According to TM, PtOsCaSi₂ (I4̄m2, tetragonal) has an enthalpy of formation of -0.77 eV atom⁻¹.
At the HSE06 level, SnZr₂ (P4/nmm, tetragonal) (remark: doubtful: it includes the strain energy of another functional's geometry) shows an enthalpy of formation of -0.53 eV atom⁻¹.
At the HSE06 level, Ti4AlSiC2 (P-6m2) (remark: doubtful: it includes the strain energy of another functional's geometry) shows an enthalpy of formation of -0.89 eV atom⁻¹.
At the LDA level, C10H2F4O2Te (P-1) (remark: doubtful: it includes the strain energy of another functional's geometry) shows an enthalpy of formation of -0.44 eV atom⁻¹.
According to SevenNet-l3i5 (machine-learned potential), TiZrHf₆As₂ (P4/mmm, tetragonal) has an enthalpy of formation of 0.18 eV atom⁻¹.
At the PBEsol level, Co3Sn2S2 (R-3m) shows an enthalpy of formation of -0.45 eV atom⁻¹.
According to PBEsol, Ca5Ga2P4 (Cmce) has an enthalpy of formation of -0.84 eV atom⁻¹.
According to RPA@r²SCAN, SnAgSr (P6̄m2, hexagonal) has an enthalpy of formation of -0.53 eV atom⁻¹.
According to AM05, Sc₄HgP₄Te (R3m, rhombohedral) (remark: doubtful: it includes the strain energy of another functional's geometry) has an enthalpy of formation of -0.97 eV atom⁻¹.
At the r²SCAN+D4 level, C₂H₈AtN (C2/m, monoclinic) shows an enthalpy of formation of -0.30 eV atom⁻¹.
According to MACE-MPA-0 (machine-learned potential), AlLuZnSeTe₃ (P1, triclinic) has an enthalpy of formation of -0.75 eV atom⁻¹.
At the GAM level, MoTa₃N₂ (P3̄m1, trigonal) (ordering with P3̄m1 symmetry, 25% of pairs unlike) (remark: doubtful: it includes the strain energy of another functional's geometry) shows an enthalpy of formation of -0.18 eV atom⁻¹.